Computed values

Calculations on the reaction O-H* + MoCl5 → O-MoCl4* + HCl at a full inhibitor layer of aniline (bound by aniline + OH* → C6H6N* + H2O; 2.7 per nm²), less one molecule per cell, on amorphous MoO3 with 4.1 OH per nm² (a model of molybdenum's native oxide) (1.46 nm² cell) with HSE06-D3(BJ)//r2SCAN+rVV10 (remark: not checked against measurements; from a constrained structure, not a true saddle; one patch of a glass that a learned potential made; the constraint may raise the top) yield a ΔE_TS (vs. separated reactants) of -1.00 eV, an activation barrier from the adsorbed state of 0.89 eV and an inhibitor-induced shift in transition-state energy (inhibited minus uninhibited surface, each at its best site) of -0.87 eV.